First-principles data

Task: estimate the HSE06 on r²SCAN geometries result for an O atom (bonded to 2 In and 2 Zn; 3.36 Å from the defect) at an O vacancy holding two H (charge +2; as one H on metal and a hydroxyl; the missing O was bonded to 2 In, 1 Ga and 1 Zn; nearest metals Ga at 1.9 Å, Zn at 2.1 Å, In at 2.3 Å, In at 2.5 Å and Zn at 3.3 Å) in a-InGaZnO4 (cooling rate 3 K/ps) (remark: such values missed their lab check; a learned potential made the glass; the sign means little, as η is near 1).
Answer: ¹⁷O quadrupolar coupling constant C_Q 1.79 MHz